Formula	Space group	Case	Theory	Remark	Static dielectric constant κ
Y2Au2S3O	Pm, No. 6	-	DFT-r2SCAN	doubtful: it relaxed to a cell whose proportions differ from the given one's by over 8%	11.7
KGaSiSeS3	P1, No. 1	-	DFT-PBEsol	-	7.8
Ra2ZnF6	P-3m1, No. 164	using the Ba2ZnF6 cell parameters	DFT-PBEsol	-	11.1
MgK2ZnH2F4	I4/mmm, No. 139	-	DFT-PBEsol	-	11.0
Al5As3Sb2	I-4m2, No. 119	-	DFT-PBEsol	doubtful	12.5
Ga3YN4	R3m, No. 160	-	r2SCAN+D3(BJ)-ATM	-	12.2
Cs2K2OIBr	I4mm	on the lattice of Cs2Rb2OIBr	DFT-PBEsol	-	10.1
Mg2ZnO3	Cc	-2.4% biaxial strain in the (001) plane	DFT-r2SCAN	-	6.2
LaCN2I	P21/m	-	DFT-PBEsol	-	15.3
Mg4ZnSSe4	R3m, No. 160	-	DFT-PBEsol	-	7.8
Rb2NaGaI4	P2/m	-	DFT-PBEsol	-	9.4
Rb2YScS4	P-3m1	-	DFT-PBEsol	-	13.5
ZnCd3STe3	Cm	-	DFT-r2SCAN	doubtful	10.7
LiAgTaNbO6	R3, No. 146	-	DFT-PBEsol	-	57.4
Li2CdI4	P-42m, No. 111	-	DFT-PBEsol	-	5.9
MgZrIrTl	F-43m, No. 216	-	SG4	doubtful	37.8
BaWSe4	I41/amd	-1% biaxial strain in the (001) plane	DFT-PBEsol	doubtful	10.7
In2Te5 (diindium pentatelluride)	I4/m, No. 87	(001) in-plane biaxial strain of -4.5%, no out-of-plane cell relaxation	DFT-r2SCAN	-	22.5
PbCdO2	Pnma, No. 62	at 8 GPa	DFT-PBEsol	-	28.8
Mg2ZnCdSe4	Cm	+3% biaxial strain in the (010) plane	DFT-PBEsol	doubtful	9.3
KBrF2	P6_3/mmc, No. 194	-	DFT-r2SCAN	-	5.2
CsHO	Cmc2_1, No. 36	-	DFT-r2SCAN	-	11.7
La4Se3SCl4	Pm, No. 6	(001) in-plane biaxial strain of +2.4%, no out-of-plane cell relaxation	DFT-r2SCAN	-	24.1
Cs4MoWO4S4	C2, No. 5	-	DFT-PBEsol	-	6.4
AgZnAsO4	I-4, No. 82	-	DFT-r2SCAN	-	7.7
Ag2ZnSiSe4	Pc	-	DFT-r2SCAN	-	9.6
Cu2Al2STe3	C2	-	DFT-r2SCAN	-	9.9
Sn2CN4	Aea2, No. 41	ε = +2.4% along [001], all other strain components zero	DFT-r2SCAN	-	11.1
Zr3TiN4O2	Amm2, No. 38	-	DFT-r2SCAN	-	17.7
MgZn4Se5	I-4m2, No. 119	biaxial ε_∥ = -4.5%, (001) plane	r2SCAN+D4	-	8.5
MgHfF6	R-3, No. 148	-	DFT-PBEsol	-	5.4
CaBiS2Br	C2/m, No. 12	(010) in-plane biaxial strain of +3%, no out-of-plane cell relaxation	DFT-r2SCAN	-	18.4